We ran r²SCAN on InAlP2 (space group P-4m2) (+3% biaxial strain in the (001) plane) and found that its lattice constant a is 4.134 Å, its c is 5.503 Å, its crystal density is 3.597 g/cm^3, its average nearest-neighbour interatomic distance is 2.449 Å, its shortest In–neighbor distance in the first coordination shell is 2.558 Å and its d_max from In to its first coordination shell is 2.558 Å.
We ran HSE on BeCuGaS3 (space group Cm) and found that its volume per atom is 17.3 Å³ per atom.
When TiV2Mo9 (space group Immm) is calculated with vdW-DF3-opt2, the average DOS within approximately ±0.4 eV of the Fermi level is 0.612 states/eV per atom.
We ran PET-OMat-S (machine-learned potential) on Ti4C5 (space group I4/m) (remark: without LO-TO splitting) and found that its highest optical phonon frequency at Γ is 582 cm^-1.
We ran HSEsol on Co2SnGe2 (space group P-3m1) and found that its volume per atom is 14.5 Å³ per atom.
When MgHfIrIn (space group F-43m) is calculated with DD-r²SCANH, the calculated Eg is 1.16 eV.
When Al3Ga5P3As4Sb (space group Pm) is calculated with GGA-PBEsol, the electron effective mass is 0.08 m_0.
We ran r²SCAN on Ag2TlInI4 (space group P2/m) (on the lattice of Na2TlInI4) (remark: without LO-TO splitting) and found that its highest optical phonon frequency at Γ is 81 cm^-1.
We ran optB86b-vdW on NbBSe (space group R-3m) and found that its volume per atom is 15.1 Å³ per atom.
We ran HSE on ZnSe (space group I4/m) and found that its calculated minimum direct band gap is 2.436 eV. Experimentally, ZnSe (F-43m) has a band gap of 2.7 eV (p-type).
We ran HSE on TiNi2 (space group Cmcm) (+2% uniaxial strain along [010]) and found that its volume per atom is 12.1 Å³ per atom.
We ran r²SCAN on Ta4Rh (space group I4/m) (remark: without LO-TO splitting) and found that its highest optical phonon frequency at Γ is 193 cm^-1.
When ZrAsSe (space group Immm) is calculated with HSE, the volume per atom is 20.3 Å³ per atom.
When VWN (space group P31m) is calculated with GGA-PBEsol, the average DOS within approximately ±0.2 eV of the Fermi level is 0.720 states/eV per atom, the G_Hill is 158.3 GPa, the E_VRH is 407.8 GPa, the elastic tensor component C11 is 533.9 GPa, the elastic tensor component C12 is 191.0 GPa and the elastic tensor component C13 is 249.3 GPa.
We ran optPBE-vdW on MgTi2Ir (space group Fm-3m) and found that its elastic tensor component C44 is 44.30 GPa, its direction-averaged Drude plasma frequency is 2.848 eV, its direction-averaged resistivity scaling figure of merit (ρ0λ) is 14.42 10⁻¹⁶ Ω m², its polycrystalline Poisson's ratio ν (Hill average) is 0.387, its longitudinal wave velocity of the polycrystalline aggregate is 4.875 km s⁻¹ and its aggregate shear-wave velocity VS is 2.094 km s⁻¹.
When Ti2MoWS2Te6 (space group Cm) is calculated with r²SCAN+rVV10, the ΔEf is -0.65 eV per atom.